Simulation summary

Q: What does GGA-PBEsol give for Ti3RuPd4 [P4/mmm]?
A: The density of states within about 0.2 eV of the Fermi energy is 0.560 states/eV per atom.

Task: estimate the r2SCAN+rVV10 result for Zr3SSe3Te2 [P3m1].
Answer: density of states within about 0.2 eV of the Fermi energy 0.174 states/eV per atom